Calculations on a surface O atom (bonded to 2 Hf, and to Hf of the adsorbate; 0.1 Å above the adsorbate-free surface's top heavy atom; one of 2 alike) beside intact adsorbed HfCp(NMe2)3 on bare monoclinic HfO2(001) (coverage 0.95 per nm²) with r²SCAN on r²SCAN+rVV10 geometries (remark: the surface is metastable, as it has a lower form; partly dissociated, with a bond stretched by over 18%; a bond of the surface opens) yield a Bader atomic charge q(O) in the electronic ground state of -1.32 e, an O Bader charge (core-hole state, incl. hole charge) of -0.80 e and a spread of the O 1s initial-state shifts across like atoms (highest minus lowest) of 0.20 eV.

With r2SCAN, we obtain for the (Y_Al–V_Al) defect complex in alpha-aluminum(III) oxide (R-3c) (charge -3, atom: O with 2 Al at 1.71 to 1.79 Å and 1 Y at 1.98 Å, 2.0 Å from the defect) a ground-state q_Bader(O) of -1.54 e and a change in O Bader charge relative to the perfect crystal of 0.13 e.

Calculations on the (La_Zr–Ti_Hf) defect complex in HfZrO4 (hafnium zirconate) (Pc) (polar orthorhombic, layer-by-layer Hf/Zr ordering on (001), defect charge -1) with r2SCAN yield a net Bader charge of one oxygen atom located 4.2 Å from the centre of the defect of -1.33 e.

Calculations on the (P_Ge–Y_Ge) defect complex in alpha-quartz germanium(IV) oxide (P3121) (in the q = 0 charge state) with r2SCAN yield a net Bader charge of one oxygen atom located 3.0 Å from the centre of the defect of -1.46 e, a net Bader charge of one oxygen atom located 3.4 Å from the centre of the defect of -1.31 e, a net Bader charge of one germanium atom located 3.4 Å from the centre of the defect of 2.53 e, a net Bader charge of one germanium atom located 3.9 Å from the centre of the defect of 2.54 e, a net Bader charge of one germanium atom located 4.1 Å from the centre of the defect of 2.48 e and a net Bader charge of one germanium atom located 4.3 Å from the centre of the defect of 2.49 e.

With r2SCAN, we obtain for the (Ti_Zr–O_i) defect complex in monoclinic zirconium(IV) oxide (P21/c) (in the q = 0 charge state) a net Bader charge of one oxygen atom located 1.1 Å from the centre of the defect of -0.70 e, a net Bader charge of one oxygen atom located 1.5 Å from the centre of the defect of -0.67 e, a Bader charge on a single O atom at 2.1 Å from the defect centre, the lower of 2 distinct values there of -1.32 e, a Bader charge of one O atom 2.1 Å from the defect center (higher value of the 2 types at that distance) of -1.25 e, a net Bader charge of one oxygen atom located 2.2 Å from the centre of the defect of -1.31 e and a net Bader charge of one zirconium atom located 2.5 Å from the centre of the defect of 2.66 e.

Calculations on a surface O atom (bonded to H and Zn, and to In of the adsorbate; 0.5 Å above the adsorbate-free surface's top heavy atom) beside the adsorbed product of the step O-H* + In(acac)3 → O-In(acac)2* + Hacac on hydroxylated wurtzite ZnO(0001), with 5.6 bridging OH per nm² (coverage 0.92 per nm²) with r²SCAN on r²SCAN+rVV10 geometries (remark: the slab has an unscreened polarization field; the product may have lower forms) yield a Bader atomic charge q(O) in the electronic ground state of -1.26 e and an O Bader charge (core-hole state, incl. hole charge) of -0.99 e.

Calculations on a surface O atom (bonded to H and 2 La; donating an H bond to S; 0.1 Å below the adsorbate-free surface's top heavy atom; one of 2 alike) beside reacted H2S (split into SH (on La) and H (on O)) on hydroxylated hexagonal La2O3(0001) with a surface OH concentration of 10.0 × 10¹⁴ cm⁻² (adsorbed at a surface density of 0.83 × 10¹⁴ per cm²) with r²SCAN on r²SCAN+rVV10 geometries (remark: one of several forms of this termination; the surface is metastable, as it has a lower form; other products may be lower; a little less sure, as it converged slowly) yield an O Bader charge (core-hole state, incl. hole charge) of -0.87 e.

With r²SCAN on r²SCAN+rVV10 geometries, we obtain for a surface O atom (bonded to H and Ga, and to Ga of the adsorbate; donating an H bond to O; 0.5 Å below the adsorbate-free surface's top heavy atom; one of 2 alike) beside the adsorbed product of the step O-H* + O-GaEt2* → (O)2GaEt* + C2H6 (earlier: GaEt3 binds at O-H and loses Et as C2H6) on hydroxylated β-Ga2O3(010), with 5.8 terminal OH and 5.8 bridging OH per nm² (coverage 0.73 per nm²) (remark: the product may have lower forms) a Bader atomic charge q(O) in the electronic ground state of -1.35 e, an O Bader charge (core-hole state, incl. hole charge) of -0.83 e and a spread of the O 1s initial-state shifts across like atoms (highest minus lowest) of 0.08 eV.

With r²SCAN on r²SCAN+rVV10 geometries, we obtain for an O atom (in O3Ru; bonded to Ru) of reacted RuO4 (split into O2Ru (on Ge and Si), O (on Ge and Si) and O (on Si)) on Cl/Si0.5Ge0.5(100)-(2×1) with two Cl per dimer, one on each atom (adsorbed at a surface density of 0.82 × 10¹⁴ per cm²) (remark: one random arrangement of the alloy; other products may be lower) a Bader atomic charge q(O) in the electronic ground state of -0.57 e.

Calculations on an O atom (in C5H5F3O2; bonded to H and C; donating an H bond to O) of reacted trifluoroacetylacetone (enol) (turned into C6H8F3O2 (with CH3 from the slab, on Si)) on α-cristobalite SiO2(101) with OSiMe3 and OH coverages of 2.4 and 2.4 nm⁻² (adsorbed at a surface density of 0.61 × 10¹⁴ per cm²) with r²SCAN on r²SCAN+rVV10 geometries (remark: one of several forms of this termination; other products may be lower) yield a Bader atomic charge q(O) in the electronic ground state of -1.20 e, an O Bader charge (core-hole state, incl. hole charge) of -0.71 e and an increase in the adsorbate's Bader electron population with the core hole (an overestimate of the charge transfer) of 0.15.

Calculations on the (N_O–Sr_La) defect complex in rhombohedral lanthanum aluminium oxide (R-3c) (in the q = +2 charge state) with r2SCAN yield a net Bader charge of one oxygen atom located 3.8 Å from the centre of the defect of -1.58 e, a net Bader charge of one oxygen atom located 4.0 Å from the centre of the defect of -1.56 e and a net Bader charge of one oxygen atom located 4.4 Å from the centre of the defect of -1.57 e.

With r2SCAN, we obtain for F on O's site next to a vacancy of Zr in ZrSiO4 (I41/amd) (charge -3) a 2-atom average of the O net atomic charge (Bader) at 3.3 Å from the defect center of -1.49 e, a net Bader charge of one oxygen atom located 3.4 Å from the centre of the defect of -1.45 e, a net Bader charge of one silicon atom located 3.4 Å from the centre of the defect of 3.19 e and a 3-atom average of the O net atomic charge (Bader) at 3.5 Å from the defect center of -1.50 e.

With r²SCAN on r²SCAN+rVV10 geometries, we obtain for an O atom (bonded to C and Al; accepting an H bond from N) of intact adsorbed AlMe2(OiPr) on (111) surface of TiN with a full NH overlayer where the next nitrogen layer would lie (adsorbed at a surface density of 1.08 × 10¹⁴ per cm²) (remark: an idealized termination; the hole is probably overscreened in this small cell) an O Bader charge (core-hole state, incl. hole charge) of -0.78 e and an increase in the adsorbate's Bader electron population with the core hole (an overestimate of the charge transfer) of 0.23.

With r2SCAN, we obtain for the Au_Ti defect in antiferrodistortive strontium titanium trioxide (in the q = +1 charge state) a 6-atom average of the O net atomic charge (Bader) at 2.0 Å from the defect center of -1.14 e, a 8-atom average of the Sr net atomic charge (Bader) at 3.4 Å from the defect center of 1.63 e, a net Bader charge of one titanium atom located 4.0 Å from the centre of the defect of 2.29 e, a net Bader charge of one oxygen atom located 4.3 Å from the centre of the defect of -1.30 e and a net Bader charge of one oxygen atom located 4.4 Å from the centre of the defect of -1.30 e.

Calculations on a surface O atom (bonded to In, and to Sn of the adsorbate; accepting an H bond from O; 0.7 Å above the adsorbate-free surface's top heavy atom) beside the adsorbed product of the step O-H* + Sn(NMe2)4 → O-Sn(NMe2)3* + HNMe2 on hydroxylated bixbyite In2O3(111) surface with 3.4 bridging OH groups per nm² (adsorbed at a surface density of 0.56 × 10¹⁴ per cm²) with r²SCAN on r²SCAN+rVV10 geometries (remark: the product may have lower forms) yield a Bader atomic charge q(O) in the electronic ground state of -1.24 e and an O Bader charge (core-hole state, incl. hole charge) of -0.76 e.

With r2SCAN, we obtain for an O atom (bonded to 3 Hf at 2.00 to 2.14 Å; 2.7 Å from the defect's centre; 4.3 Å into the monoclinic HfO2(001) from the electrode's outer plane) at Mg on Hf's site (2.9 Å into the monoclinic HfO2(001) from the electrode's outer plane) in a stack of monoclinic-phase HfO2(001) capacitor with Ti3AlC(001) electrodes (remark: one small model of the interface; the stack's own moments are left out) a net atomic charge of O from Bader analysis of the ground state of -1.36 e and a change in the atom's electron count on creating its core hole, for bands within about 1 eV of the Fermi level of 0.00.